Q: What does DFT-r2SCAN give for CoTaSi in Pnma, no. 62?
A: The magnetic moment is 0.0 Bohr magnetons per atom.

Q: What does r2SCAN+U give for RbFe(S2O3)2 in C2/m?
A: The magnetic moment is 0.0 Bohr magnetons per atom.

Task: estimate the DFT-r2SCAN result for Ir6GdB3 in Pm, no. 6.
Answer: magnetic moment 0.7 Bohr magnetons per atom

Task: estimate the DFT-r2SCAN result for Sr2H3 in P6_3/mmc, no. 194.
Answer: magnetic moment 0.0 Bohr magnetons per atom

Q: What does DFT-PBE give for CrSi2 in P6422?
A: The magnetic moment is 0.0 Bohr magnetons per atom.

Q: What does optB86b-vdW give for InIrHfMg in F-43m, no. 216?
A: The magnetic moment is 0.0 Bohr magnetons per atom.

Task: estimate the r2SCAN+rVV10 result for TlRbBr3 in P2_1/c, no. 14.
Answer: magnetic moment 0.0 Bohr magnetons per atom

Q: What does r2SCAN+U give for CsFeO2 in Pnma?
A: The magnetic moment is 0.0 Bohr magnetons per atom.

Q: What does DFT-PBE give for Co2MnS4 in Fd-3m?
A: The magnetic moment is 0.0 Bohr magnetons per atom.

Q: What does DFT-r2SCAN give for OsMoWTi in F-43m, no. 216?
A: The magnetic moment is 0.0 Bohr magnetons per atom.

Q: What does r2SCAN+rVV10 give for RbCsS3 in Cmc2_1, no. 36?
A: The magnetic moment is 0.0 Bohr magnetons per atom.

Q: What does HSEsol give for AgCs2Cl4 in P4/mmm, no. 123?
A: The magnetic moment is 0.0 Bohr magnetons per atom.

Q: What does r2SCAN+rVV10 give for TeS2 in C2, no. 5?
A: The magnetic moment is 0.0 Bohr magnetons per atom.

Task: estimate the DFT-PBE result for HfPb2O4 in C2/c, no. 15.
Answer: magnetic moment 0.0 Bohr magnetons per atom

Task: estimate the r2SCAN+U result for NiP2O5F2 in C2, no. 5.
Answer: magnetic moment 0.0 Bohr magnetons per atom

Q: What does DFT-HSE06 give for VTiO4 in Cmmm, no. 65?
A: The magnetic moment is 0.2 Bohr magnetons per atom.

Task: estimate the DFT-r2SCAN result for HgCuLiCl4 in I-4, no. 82.
Answer: magnetic moment 0.0 Bohr magnetons per atom

Q: What does DFT-PBE give for Rh2UTh in F-43m, no. 216?
A: The magnetic moment is 0.0 Bohr magnetons per atom.

Task: estimate the r2SCAN+rVV10 result for NbSiS2Br6 in P-1.
Answer: magnetic moment 0.0 Bohr magnetons per atom

Q: What does DFT-r2SCAN give for FeIrSbO6 in P-421m?
A: The magnetic moment is 0.0 Bohr magnetons per atom.

Task: estimate the r2SCAN+D4 result for SbAsO3 in P2_1/c, no. 14.
Answer: magnetic moment 0.0 Bohr magnetons per atom

Q: What does r2SCAN+rVV10 give for Cu8Tl3S8 in I4/mmm, no. 139?
A: The magnetic moment is 0.0 Bohr magnetons per atom.

Q: What does r2SCAN0 give for AlLiRb2F6 in P4/mmm, no. 123?
A: The magnetic moment is 0.0 Bohr magnetons per atom.

Q: What does DFT-PBE give for Mg2Hf8Re3Rh7 in R3m?
A: The magnetic moment is 0.0 Bohr magnetons per atom.